{"formula": "silicon ditelluride (SiTe2)", "case": "antimony replacing silicon in a sheet, 1 out of 8", "xc": "PET-OMAD-S (machine-learned potential)", "ΔE_sub [eV]": 0.75}
{"formula": "MgPb2Se3", "sg": "P-3m1, trigonal", "case": "bromine replacing selenium (site 3 of 4), 1 out of 18", "xc": "HSE06", "remark": "doubtful: it includes the strain energy of another functional's geometry", "ΔE_sub [eV]": 0.32}
{"formula": "TiO2-II", "sg": "Pbcn", "case": "Lu substituting for Ti, 1 in 16", "xc": "r²SCAN+D3(BJ)-ATM", "ΔE_sub [eV]": 1.82}
{"formula": "CaZn11", "sg": "I4_1/amd, tetragonal", "case": "mercury replacing zinc (site 3 of 3), 1 out of 22", "xc": "PBEsol", "ΔE_sub [eV]": 0.27}
{"formula": "Cs5AuAs2", "sg": "R-3m, rhombohedral", "case": "cadmium replacing gold, 1 out of 4", "xc": "PET-OMat-S (machine-learned potential)", "ΔE_sub [eV]": 0.92}
{"formula": "Ba5Nb4O15", "sg": "P-3m1, trigonal", "case": "tin replacing niobium (6-fold site), 1 out of 4", "xc": "optB88-vdW", "ΔE_sub [eV]": 6.64}
{"formula": "Ni5Al2Ge", "sg": "C2/m, monoclinic", "case": "arsenic replacing germanium, 1 out of 4", "xc": "LDA", "remark": "doubtful: it includes the strain energy of another functional's geometry", "ΔE_sub [eV]": 0.32}
{"formula": "strontium metasilicate (SrSiO3)", "sg": "P-1, triclinic", "case": "potassium replacing strontium (site 3 of 3), 1 out of 6", "xc": "SevenNet-l3i5 (machine-learned potential)", "ΔE_sub [eV]": 4.08}
{"formula": "Cu2ZnGeTe4", "sg": "I-42m", "case": "Ag substituting for Cu, 1 in 8", "xc": "PET-MAD-S 1.6 (machine-learned potential)", "ΔE_sub [eV]": 0.21}
{"formula": "Y8GeAs4S3", "sg": "R-3m, rhombohedral", "case": "aluminum replacing arsenic (site 2 of 2), 1 out of 8", "xc": "r²SCAN", "ΔE_sub [eV]": 3.99}
{"formula": "orthorhombic calcium titanate", "case": "scandium replacing titanium, 1 out of 8", "xc": "r²SCAN+D3(BJ)", "ΔE_sub [eV]": 2.18}
{"formula": "Ge3Si", "sg": "P3m1, trigonal", "case": "boron replacing silicon (site 1 of 4), 1 out of 12", "xc": "PET-OMat-S (machine-learned potential)", "ΔE_sub [eV]": 1.06}
{"formula": "CaSi3", "sg": "I4/mmm", "case": "Al substituting for Si (site 2 of 2), 1 in 48", "xc": "HSE06", "ΔE_sub [eV]": -0.10}
{"formula": "PtAgCu2", "sg": "P4/mmm, tetragonal", "case": "nickel replacing silver, 1 out of 8", "xc": "SevenNet-l3i5 (machine-learned potential)", "ΔE_sub [eV]": 0.29}
{"formula": "K3NaCu2As2", "sg": "Pm", "case": "Mg substituting for Na, 1 in 4", "xc": "PET-OMAD-S (machine-learned potential)", "ΔE_sub [eV]": 0.44}
{"formula": "Rh4NiSi2", "sg": "R-3m, rhombohedral", "case": "aluminum replacing silicon, 1 out of 8", "xc": "MACE-MPA-0 (machine-learned potential)", "ΔE_sub [eV]": 0.47}
{"formula": "In5GaN6", "sg": "R3, rhombohedral", "case": "phosphorus replacing nitrogen (site 4 of 4), 1 out of 12", "xc": "PBEsol+D3(BJ)", "remark": "doubtful: it includes the strain energy of another functional's geometry", "ΔE_sub [eV]": 1.22}
{"formula": "GeSb2Se2Te2", "sg": "Cm, monoclinic", "case": "arsenic replacing tellurium (next to 3 Sb), 1 out of 12", "xc": "rMS-RPBEl", "remark": "doubtful: it includes the strain energy of another functional's geometry", "ΔE_sub [eV]": 0.31}
{"formula": "ZrCo3Si2", "sg": "P6/mmm, hexagonal", "case": "gallium replacing silicon, 1 out of 12", "xc": "PBEsol", "ΔE_sub [eV]": 1.20}
{"formula": "Ag2BiSbSe4", "sg": "Imma, orthorhombic", "case": "arsenic replacing selenium (next to 3 Ag, 1 Bi and 2 Sb), 1 out of 16", "xc": "HSE06", "remark": "doubtful: it includes the strain energy of another functional's geometry", "ΔE_sub [eV]": 1.03}
{"formula": "PdAuAgCu", "sg": "P4mm, tetragonal", "case": "zinc replacing gold, 1 out of 8", "xc": "r²SCAN", "ΔE_sub [eV]": -0.14}
{"formula": "indium phosphate (InPO4)", "sg": "I4_1/amd, tetragonal", "case": "cadmium replacing indium, 1 out of 6", "xc": "PBEsol", "ΔE_sub [eV]": 2.99}
{"formula": "Mg2Cd4Se5Te", "sg": "P1", "case": "I substituting for Se (site 5 of 5), 1 in 20", "xc": "PBEsol", "ΔE_sub [eV]": 0.77}
{"formula": "Nb3MoN4", "sg": "P-6m2, hexagonal", "case": "boron replacing nitrogen (next to 6 Nb), 1 out of 16", "xc": "MS1", "remark": "doubtful: it includes the strain energy of another functional's geometry", "ΔE_sub [eV]": 1.51}
{"formula": "ZnInGeN3", "sg": "P2_1, monoclinic", "case": "silicon replacing germanium, 1 out of 6", "xc": "PBEsol", "ΔE_sub [eV]": -2.26}
{"formula": "Sc3S4", "sg": "P-1, triclinic", "case": "selenium replacing sulfur (4-fold site), 1 out of 16", "xc": "BEEF-vdW", "remark": "doubtful: it includes the strain energy of another functional's geometry", "ΔE_sub [eV]": 0.58}
{"formula": "TiNb3CN3", "sg": "Pm-3m, cubic", "case": "sulfur replacing carbon, 1 out of 4", "xc": "HSE06", "remark": "doubtful: it includes the strain energy of another functional's geometry", "ΔE_sub [eV]": 1.27}
{"formula": "C15 GdIr2", "case": "lutetium replacing gadolinium, 1 out of 8", "xc": "PET-OMat-S (machine-learned potential)", "ΔE_sub [eV]": -0.22}
{"formula": "Ni", "sg": "Fm-3m", "case": "Ta substituting for Ni, 1 in 27", "xc": "LDA", "remark": "doubtful: it includes the strain energy of another functional's geometry", "ΔE_sub [eV]": -1.32}
{"formula": "VNbO4", "sg": "Pbcn, orthorhombic", "case": "nickel replacing vanadium, 1 out of 8", "xc": "PBEsol", "ΔE_sub [eV]": 3.27}
{"formula": "YbAu2", "sg": "I4/mmm, tetragonal", "case": "tantalum replacing ytterbium, 1 out of 9", "xc": "r²SCAN-L", "remark": "doubtful: it includes the strain energy of another functional's geometry", "ΔE_sub [eV]": 3.00}
{"formula": "4Hb-tantalum diselenide", "case": "palladium replacing tantalum (site 2 of 2), 1 out of 12", "xc": "HSE06+D3(BJ)", "ΔE_sub [eV]": 3.04}